MgRh₂S₄ in Fd3̄m, cubic / r2SCAN meta-GGA / average electron effective mass 0.42 m_0
RbCdCO₃F in P6̄m2, hexagonal / DFT (PBEsol) (remark: doubtful) / direction-averaged hole mass m_h (harmonic mean) 5.568 m_0
ScZr₂NbC₄ in Imma, orthorhombic / r2SCAN meta-GGA / crystallographic density D_x 6.168 g/cm3 / ⟨d_NN⟩ 2.308 Å / lattice constant a 6.554 Å / unit-cell edge length b 9.241 Å / unit cell dimension c 6.549 Å
rhombohedral In₂O₃, [11̄00]–[112̄0] shear strain: +6.75% / DD-RSH-CAM / computed E_g 3.46 eV; vs measured: unstrained In2O3 (corundum (α), R-3c): optical gap 3.7 eV